LAK on r2SCAN geometries gives an In atom (bonded to 6 O at 2.09 to 2.41 Å) in amorphous In-Ga oxide (In:Ga = 2:1) (defect-free, quenched sample 4) (remark: such values missed their lab check, which had only other elements; a learned potential made the glass) a C_Q(¹¹⁵In) of -210 MHz.
HSE06 on r2SCAN geometries predicts that an In atom (with a share of the trapped electrons; neighbours O at 2.09, 2.15 and 2.32 Å; nearest metal In at 2.85 Å; 3.81 Å from the defect) at interstitial H (charge -1; as a hydroxyl; nearest metals In at 2.5 Å, In at 2.5 Å, In at 2.6 Å, In at 2.8 Å and In at 3.2 Å) in a-InGaO (In:Ga = 3:1) (remark: such values missed their lab check, which had only other elements; a learned potential made the glass; metals trap two of the electrons, and in HSE06 such forms are almost never as stable as charge +1; includes a lasting rearrangement of the glass) has a C_Q(¹¹⁵In) of 365 MHz and a quadrupolar asymmetry parameter η_Q of 0.09.
r2SCAN with semicore states predicts that an In atom (bonded to 4 O at 2.03 to 2.12 Å) in a-InZnO (In:Zn = 5:1) (defect-free, quenched sample 7) (remark: such values missed their lab check, which had only other elements; a learned potential made the glass) has a C_Q(¹¹⁵In) of 347 MHz.
LAK on r2SCAN geometries gives an In atom (bonded to 6 O at 2.11 to 2.25 Å) in a-InZnO (In:Zn = 2:1) (defect-free, quenched sample 7) (remark: such values missed their lab check, which had only other elements; a learned potential made the glass) a C_Q(¹¹⁵In) of 119 MHz.